Computed values

We ran RPBE ΔSCF on r2SCAN+rVV10 geometries on a surface Ta atom (bonded to H and 10 Ta, and to C and O of the adsorbate; 0.1 Å above the adsorbate-free surface's top heavy atom) beside reacted AlMe2(OiPr) (split into C5H12AlO (on Ta) and H (on Ta)) on pristine Ta(110) (areal coverage of 0.81 per square nanometer) (remark: its lab check passed, but had no case like this; other products may be lower) and found that its core-level Ta 4f7/2 binding energy (from the Fermi level, calibrated to one measured line) is 22.30 eV and its core-level Ta 4f7/2 binding-energy shift (relative to the substrate's own line) is 0.73 eV.